Calculated properties

When holes in O<sub>11</sub>Ta<sub>2</sub>W<sub>2</sub> [R-3m] is calculated with HSE06 + spin-orbit coupling, the S at carrier concentration 1e+18 cm⁻³ and T = 600 K is 835 uV/K, the S at carrier concentration 1e+19 cm⁻³ and T = 600 K is 636 uV/K, the S at carrier concentration 1e+20 cm⁻³ and T = 600 K is 438 uV/K and the S at carrier concentration 1e+21 cm⁻³ and T = 600 K is 238 uV/K. We ran r²SCAN + spin-orbit coupling on holes in Ga<sub>2</sub>MgN<sub>4</sub>Sn [I-42m] and found that its S at carrier concentration 1e+18 cm⁻³ and T = 600 K is 748 uV/K, its S at carrier concentration 1e+19 cm⁻³ and T = 600 K is 550 uV/K, its S at carrier concentration 1e+20 cm⁻³ and T = 600 K is 353 uV/K and its S at carrier concentration 1e+21 cm⁻³ and T = 600 K is 170 uV/K. When electrons in Al11O15N [P1] is calculated with r²SCAN + spin-orbit coupling, the S at carrier concentration 1e+18 cm⁻³ and T = 600 K is -464 uV/K, the S at carrier concentration 1e+19 cm⁻³ and T = 600 K is -270 uV/K and the S at carrier concentration 1e+20 cm⁻³ and T = 600 K is -104 uV/K. When holes in LaRh<sub>3</sub>Si<sub>2</sub> [P6/mmm] is calculated with r²SCAN + spin-orbit coupling (remark: The undoped crystal's own electrons and holes change the coefficient by 10 μV/K or more up to 10²¹ per cm³ at 300 K, up to 10²¹ at 600 K and up to 10²¹ at 900 K, and the second set's often at heavier doping and lower temperature too. Those values, of which some even have their sign reversed, hang on the overlap, and on giving electrons and holes the same relaxation time), the S at carrier concentration 1e+18 cm⁻³ and T = 600 K is 0 uV/K, the S at carrier concentration 1e+19 cm⁻³ and T = 600 K is 0 uV/K, the S at carrier concentration 1e+20 cm⁻³ and T = 600 K is 0 uV/K and the S at carrier concentration 1e+21 cm⁻³ and T = 600 K is 2 uV/K. We ran HSE06 + spin-orbit coupling on electrons in LiInRh4O8 [F-43m] and found that its S at carrier concentration 1e+18 cm⁻³ and T = 600 K is -601 uV/K, its S at carrier concentration 1e+19 cm⁻³ and T = 600 K is -404 uV/K, its S at carrier concentration 1e+20 cm⁻³ and T = 600 K is -213 uV/K and its S at carrier concentration 1e+21 cm⁻³ and T = 600 K is -71 uV/K. We ran HSE06 + spin-orbit coupling on electrons in SrGaNbO5 [C2/c] and found that its S at carrier concentration 1e+18 cm⁻³ and T = 600 K is -659 uV/K, its S at carrier concentration 1e+19 cm⁻³ and T = 600 K is -462 uV/K, its S at carrier concentration 1e+20 cm⁻³ and T = 600 K is -277 uV/K and its S at carrier concentration 1e+21 cm⁻³ and T = 600 K is -142 uV/K. When holes in bismuth tantalate (BiTaO<sub>4</sub>) [I4<sub>1</sub>/a] is calculated with r²SCAN + spin-orbit coupling, the S at carrier concentration 1e+18 cm⁻³ and T = 600 K is 751 uV/K, the S at carrier concentration 1e+19 cm⁻³ and T = 600 K is 552 uV/K, the S at carrier concentration 1e+20 cm⁻³ and T = 600 K is 354 uV/K and the S at carrier concentration 1e+21 cm⁻³ and T = 600 K is 163 uV/K. When holes in GeLiNd [P-62m] is calculated with r²SCAN + spin-orbit coupling (remark: The undoped crystal's own electrons and holes change the coefficient by 10 μV/K or more up to 10²⁰ per cm³ at 300 K, up to 10²⁰ at 600 K and up to 10²¹ at 900 K, and the second set's often at heavier doping and lower temperature too. Those values, of which some even have their sign reversed, hang on the overlap, and on giving electrons and holes the same relaxation time. r2SCAN can close a real gap. In the DFT code and without spin-orbit coupling, HSE06 gives these bands no gap), the S at carrier concentration 1e+18 cm⁻³ and T = 600 K is -42 uV/K, the S at carrier concentration 1e+19 cm⁻³ and T = 600 K is -33 uV/K, the S at carrier concentration 1e+20 cm⁻³ and T = 600 K is 57 uV/K and the S at carrier concentration 1e+21 cm⁻³ and T = 600 K is 101 uV/K.